Computed values

transition-state theory on optB88-vdW//r2SCAN+rVV10 gives the reaction Hf(NMe2)4 → Hf(NMe2)3* + NMe2* (Hf(NMe2)4 = tetrakis(dimethylamido)hafnium) at a full inhibitor layer of acetic acid (bound by AcOH → C2H3O2* + ½ H2; 7.4 per nm²), less one molecule per cell, on bare W(110) (1.48 nm² cell, gas at 10 Pa) (remark: not checked against measurements; from a constrained structure, not a true saddle; the final products' energy is unknown; the inhibitors move aside, over an unknown barrier; with estimated vibrations) a log10 of the net rate per site in s⁻¹, ignoring competing reactions (150 °C) of -47.6, a log10 of the net rate per site in s⁻¹, ignoring competing reactions (250 °C) of -39.9 and a log10 of the net rate per site in s⁻¹, ignoring competing reactions (350 °C) of -34.6.
transition-state theory on ωB97M-V//r2SCAN+rVV10 gives the reaction N-[C4H8O]* + Hf(MeCp)2Me(OMe) → N-Hf(MeCp)2(OMe)* + [C4H8O]Me* (Hf(MeCp)2Me(OMe) = methoxo(methyl)bis(methylcyclopentadienyl)hafnium) at a full inhibitor layer of butanal (bound by butanal → C4H8O*; 0.9 per nm²) on amorphous Si3N4 with 4.3 NH2 and 4.3 NH per nm² (1.16 nm² cell, gas at 10 Pa) (remark: not checked against measurements; a structure isn't fully relaxed; from a constrained structure, not a true saddle; its edge-sharing tetrahedra may be unusually reactive; one patch of a glass that a learned potential made; the final products' energy is unknown; the slab has a lower form; with estimated vibrations) a log10 of the net rate per site in s⁻¹, ignoring competing reactions (150 °C) of -47.4, a log10 of the net rate per site in s⁻¹, ignoring competing reactions (250 °C) of -39.1 and a log10 of the net rate per site in s⁻¹, ignoring competing reactions (350 °C) of -33.6.
transition-state theory on rev-vdW-DF2//r2SCAN+rVV10 predicts that the reaction O-H* + MoO2Cl2 → O-MoO2Cl* + HCl at a full inhibitor layer of (dimethylamino)trimethylsilane (bound by SiMe3(NMe2) + H* → SiC3H9* + C2H7N; 2.5 per nm²), less one molecule per cell, on a-HfO2 slab with 6.7 surface OH per nm² (at a gas pressure of 10 Pa, in a 1.19 nm² simulation cell) (remark: not checked against measurements; one patch of a glass that a learned potential made; with estimated vibrations) has a log10 of the net rate per site in s⁻¹, ignoring competing reactions (250 °C) of 3.6, a log10 of the net rate per site in s⁻¹, ignoring competing reactions (400 °C) of 2.5 and a log10 of the net rate per site in s⁻¹, ignoring competing reactions (550 °C) of 1.8.
transition-state theory on optB88-vdW//r2SCAN+rVV10 predicts that the reaction Ru(tmm)(CO)3 → Ru(tmm)(CO)2* + CO* (Ru(tmm)(CO)3 = tricarbonyl(trimethylenemethane)ruthenium) at a full inhibitor layer of acetic acid (bound by AcOH → C2H3O2* + ½ H2; 7.6 per nm²), less one molecule per cell, on bare Ru(0001) (1.57 nm² cell, gas at 10 Pa) (remark: not checked against measurements; from a constrained structure, not a true saddle; the final products' energy is unknown; the inhibitors move aside, over an unknown barrier; with estimated vibrations) has a log10 of the net rate per site in s⁻¹, ignoring competing reactions (150 °C) of -33.2, a log10 of the net rate per site in s⁻¹, ignoring competing reactions (250 °C) of -27.1 and a log10 of the net rate per site in s⁻¹, ignoring competing reactions (350 °C) of -22.9.